Computed values

When RuRhCo2 in P3m1, no. 156 (+0.75% biaxial strain parallel to (0001)) is calculated with PW91, the N(E) within ~0.2 eV of EF is 1.059 states/eV per atom, the average Fermi velocity is 3.626 10⁵ m/s, the degree of spin polarisation around EF is -9.50 % and the maximum atom-resolved spin moment is 1.690 μ_B.

When ScTaO4 in Pnc2 (-0.8% uniaxial strain along [001]) is calculated with DFT-LDA, the calculated E_gap is 3.51 eV.